Calculated properties

Q: What does DFT-r2SCAN give for the (010) surface of Mn3Fe (Pmmm)?
A: The surface formation energy is 1.84 J/m².

Task: estimate the DFT-r2SCAN result for the (10-14) surface of LiNbO3-type ZnGeO3 (R3c).
Answer: surface formation energy 1.28 J/m²

Q: What does DFT-PBEsol give for the (001) surface of ErRh3Be2 (Imma)?
A: The surface formation energy is 2.08 J/m².

Task: estimate the r2SCAN+rVV10 result for the (10-12) Na3S2Se surface (P321, trigonal).
Answer: surface formation energy 0.54 J/m²

Q: What does DFT-r2SCAN give for the (110) Cr5Ge3 surface (Cc, monoclinic)?
A: The surface formation energy is 1.32 J/m².

Task: estimate the DFT-r2SCAN result for the (10-14) surface of TaVC2 (R-3m).
Answer: surface formation energy 1.52 J/m²

Task: estimate the r2SCAN+U result for the (401) B-type neodymia surface (C2/m, monoclinic).
Answer: surface formation energy 0.92 J/m²

Task: estimate the DFT-r2SCAN result for the (103) Fe5Ni3 surface (P4/mmm, tetragonal).
Answer: surface formation energy 2.45 J/m²

Q: What does DFT-r2SCAN give for the (001) Au2NbRh2Ti2 surface (I4/mmm, tetragonal)?
A: The surface formation energy is 0.86 J/m².

Q: What does DFT-r2SCAN give for the (311) spinel CdS4Sc2 surface?
A: The surface formation energy is 0.74 J/m².

Task: estimate the DFT-r2SCAN result for the (210) Ba2GaO6Sb surface (Fm-3m, cubic).
Answer: surface formation energy 1.17 J/m²

Task: estimate the DFT-r2SCAN result for the (11-20) rhombohedral lithium metaniobate surface (R3c, rhombohedral).
Answer: surface formation energy 1.19 J/m²

Task: estimate the rev-vdW-DF2 result for the (031) BiSe6Sn5 surface (Amm2, orthorhombic).
Answer: surface formation energy 0.37 J/m²

Task: estimate the DFT-r2SCAN result for the (100) surface of Ba2PbTiO6 (Fm-3m).
Answer: surface formation energy 1.02 J/m²

Q: What does DFT-r2SCAN give for the (051) AlCo3Si5 surface (Imm2, orthorhombic) (no spin)?
A: The surface formation energy is 1.82 J/m².

Task: estimate the DFT-r2SCAN result for the (310) Na14Tl surface (P42/mnm, tetragonal).
Answer: surface formation energy 0.25 J/m²

Task: estimate the DFT-r2SCAN result for the (110) AsCoHf surface (F-43m, cubic) (no spin).
Answer: surface formation energy 2.09 J/m²

Task: estimate the DFT-r2SCAN result for the (311) surface plane of ScO (scandium(II) oxide) (Fm-3m, cubic).
Answer: surface formation energy 1.19 J/m²

Q: What does DFT-r2SCAN give for the (02-21) Ba4O12TeZr3 surface (R3m, rhombohedral)?
A: The surface formation energy is 0.91 J/m².

Task: estimate the DFT-PBEsol result for the (131) In5MgPt3Te surface (Fmm2, orthorhombic).
Answer: surface formation energy 0.82 J/m²

Task: estimate the DFT-PBEsol result for the (211) Li4N16Re3Ta3W4 surface (Amm2, orthorhombic) (remark: may be polar).
Answer: surface formation energy 2.25 J/m²

Task: estimate the DFT-r2SCAN result for the (001) FeNbSn surface (Pnma, orthorhombic).
Answer: surface formation energy 1.55 J/m²

Q: What does r2SCAN+rVV10 give for the (100) GeO6Se2 surface (Pa-3, cubic)?
A: The surface formation energy is 0.85 J/m².

Q: What does DFT-r2SCAN give for the (001) AlGeLiO4 surface (P4122, tetragonal)?
A: The surface formation energy is 1.30 J/m².